Task: estimate the PBEsol result for a neutral Sr-site vacancy (site 1 of 2) in ordered Sr2NBr0.5I0.5 (R-3m) (32-atom host supercell).
Answer: total spin moment ms of the cell 2 Bohr magnetons and largest on-site spin moment 0.513 Bohr magnetons

Q: What does r²SCAN+D3(BJ) give for a P-for-Se substitution in Hf2N2Se (Immm) (1 of 5 replaced)?
A: The total spin moment ms of the cell is 1 Bohr magnetons and the largest on-site spin moment is 0.536 Bohr magnetons.